Ge(111), with one H on each top Ge atom, reaction Ge-H* + Si2Cl6 → Ge-Si(SiCl3)Cl2* + HCl (ligand exchange on a hydrogen-ended surface; SiCl3 = trichlorosilyl), 1.25 nm² cell by HSE06-D3(BJ)//r2SCAN+rVV10 (remark: not checked against measurements) → adsorption energy before reaction, E(adsorbed) − E(separated) -0.56 eV, energy change on going from the separated reactants to the separated products 0.00 eV, energy of reaction from isolated reactants to adsorbed products, before any product desorbs -0.24 eV, desorption energy of the gaseous product 0.23 eV
α-cristobalite SiO2(101) with a single-silanol density of 4.9 nm⁻², reaction O-ZrCl(OH)2* + H2O → O-Zr(OH)3* + HCl (co-reactant's ligand exchange; following O-H* + ZrCl4 → O-ZrCl3* + HCl and then O-ZrCl3* + H2O → O-ZrCl2(OH)* + HCl and then O-ZrCl2(OH)* + H2O → O-ZrCl(OH)2* + HCl; the grafted Zr is bonded to one O and one OH of the surface), A_cell = 1.63 nm² by RPBE//r2SCAN+rVV10 (remark: not checked against measurements) → E(pre-reaction complex) − E(surface) − E(gas-phase reactant) -0.31 eV, final-state energy with the by-product desorbed, referenced to the isolated reactants 0.37 eV, E(adsorbed products before desorption) − E(separated reactants) 0.20 eV, desorption energy of the gas-phase product 0.17 eV